| Crystal | Case | Theory | TS bond length of the new Ge-Te bond [angstrom] | TS bond length of the new Si-O bond [angstrom] | TS bond length of the scissile Te-Si bond [angstrom] | TS bond length of the scissile Ge-O bond [angstrom] |
|---|---|---|---|---|---|---|
| α-cristobalite SiO2(101) with 4.9 single silanols per nm² | reaction O-Ge(OEt)3* + Te(SiMe3)2 → O-Ge(OEt)2(Te(SiMe3))* + SiMe3(OEt) (ligand swap with a co-reactant; following O-H* + Ge(OEt)4 → O-Ge(OEt)3* + EtOH; the grafted Ge is bonded to one O of the surface), 1.63 nm² cell | r2SCAN+rVV10 | 2.69 | 2.11 | 2.77 | 1.97 |